Hf5Ga4 (space group P63/mcm) by DFT (r2SCAN) -> formation enthalpy -0.5 eV per atom
ScSmAs (space group #129) by DFT-PBE -> formation enthalpy -1.0 eV per atom
IrNa2P (space group #129) by DFT (r2SCAN) -> formation enthalpy -0.4 eV per atom
Te3I2 (space group #12) by r2SCAN+D4 -> formation enthalpy 0.1 eV per atom
Zn3PdIrNa (space group #187) by DFT (r2SCAN) -> formation enthalpy -0.2 eV per atom
BiCsTe2 (space group #166) by r2SCAN+rVV10 -> formation enthalpy -0.7 eV per atom
V3Ti3Ge2B (space group #189) by DFT (r2SCAN) -> formation enthalpy -0.6 eV per atom
GaFeSb2O8 (space group #47) by r2SCAN+U -> formation enthalpy -1.8 eV per atom
(H3O)4K3Na(SO4)4 (space group Pc) by r2SCAN+rVV10 -> formation enthalpy -1.5 eV per atom
Li7H3O2 (space group #139) by DFT (r2SCAN) -> formation enthalpy -1.1 eV per atom
TiPb2GeO6 (space group #99) by r2SCANh -> formation enthalpy -2.0 eV per atom
CoMoO5P (space group #15) by r2SCAN+U -> formation enthalpy -2.1 eV per atom